With rSCAN, we obtain for a sheet of In10AlGaTe12 (remark: doubtful: it includes the strain energy of another functional's geometry) an enthalpy of mixing from the two-dimensional end members In₅GaTe₆ and In₅AlTe₆ of the same structure type of -0.204 meV per atom.